First-principles data

CdCuEr2 (#123) by r²SCAN → mass density 9.49 g cm⁻³, energy relative to competing phases 5 meV atom⁻¹, total density of states (TDOS) at E_F 0.57 per eV per atom
LaAg2Al3 (P6/mmm) by r²SCAN → mass density 6.07 g cm⁻³, energy relative to competing phases -14 meV atom⁻¹, cohesive energy (E_coh) 3.82 eV per atom, total density of states (TDOS) at E_F 0.29 per eV per atom